Task: estimate the r²SCAN result for rhombohedral Al2Co3Mo3 (R32, No. 155) (at a pressure of 8 GPa).
Answer: density of states within about 0.2 eV of the Fermi level 0.817 states/eV per atom

Task: estimate the PET-OMat-S (machine-learned potential) result for cubic ordered Na1.75Li0.25Te (P-43m, No. 215).
Answer: bulk modulus 19 GPa

Task: estimate the r²SCAN result for triclinic As3GaIn5PSb2 (P1, No. 1) (-1.2% isotropic strain within the (010) plane).
Answer: lattice constant a 6.077 Å, lattice constant b 6.226 Å, lattice constant c 9.593 Å, density 5.512 g/cm³, mean distance to the nearest neighbour 2.575 Å and shortest distance from Ga to its first shell of neighbours 2.415 Å

Task: estimate the MACE-MPA-0 (machine-learned potential) result for Mg2Cd5S7 (R3m).
Answer: formation energy -0.86 eV per atom

Q: What does PET-OMat-S (machine-learned potential) give for tetragonal Au8Sc2TiZr (I4/mmm, No. 139)?
A: The formation energy is -0.69 eV per atom.

Task: estimate the PET-OMat-S (machine-learned potential) result for NaLiBe2Bi2 (P-3m1).
Answer: lowest optical phonon at the zone centre (negative if imaginary) 20.61 cm⁻¹

Task: estimate the PET-OMat-S (machine-learned potential) result for tetragonal FeNb2PtSn2 (I-42d, No. 122).
Answer: volume 19.2 Å³ per atom

Q: What does HSE give for tetragonal H4PtSr2 (I4/mmm, No. 139) (+2% isotropic strain within the (001) plane)?
A: The strain normal to the (001) plane is -1.039 %.

Task: estimate the GGA-PBEsol result for rhombohedral GeMg2Se6Si (R3, No. 146) (remark: doubtful: the gap is so narrow that the bands may be inverted).
Answer: electron effective mass 0.30 electron masses

Task: estimate the WC result for tetragonal TiZnZr2 (P4/mmm, No. 123).
Answer: density of states within about 0.2 eV of the Fermi level 1.027 states/eV per atom and mean Fermi velocity 2.732 10⁵ m/s

Q: What does MACE-MPA-0 (machine-learned potential) give for monoclinic Ag2S2Se2SiZn (C2, No. 5)?
A: The lowest optical phonon at the zone centre (negative if imaginary) is 43.02 cm⁻¹.

Q: What does r2SCAN+D4 give for tetragonal ordered Mg0.5Cd0.5At2 (I41/a, No. 88)?
A: The formation energy is -0.99 eV per atom.

Q: What does GGA-PBEsol give for monoclinic Ga2Ge2O7 (C2/m, No. 12)?
A: The lowest optical phonon at the zone centre (negative if imaginary) is -26.80 cm⁻¹, the mean electronic relative permittivity is 3.922 and the long-wavelength refractive index (mean over directions) is 1.980.

Q: What does PBEsol+SOC give for rutile molybdenum(IV) oxide (P42/mnm, No. 136)?
A: The density of states within about 0.2 eV of the Fermi level is 0.457 states/eV per atom, the largest spin moment on one atom is 1.712 μB and the largest orbital moment on one atom, in size is 0.067 μB.

Task: estimate the optPBE-vdW result for CaF2-type nickel disilicide (+2.25% isotropic strain within the (110) plane) (remark: without LO-TO splitting).
Answer: highest zone-center phonon 305 cm⁻¹

Q: What does r²SCAN give for monoclinic GeLi2S4Th (P2/m, No. 10)?
A: The formation energy is -1.44 eV per atom.